Simulation summary

Within SevenNet-l3i5 (machine-learned potential), W2InGaO8 (No. 44) is found to have a G_Hill of 69.59 GPa, an E_VRH of 185.5 GPa, a Poisson's ratio (Hill) of 0.333, a polycrystalline longitudinal elastic wave velocity v_l of 5.945 km s⁻¹, a transverse wave speed c_T in a polycrystalline solid of 2.974 km s⁻¹ and a Θ_D (elastic) of 434.3 K.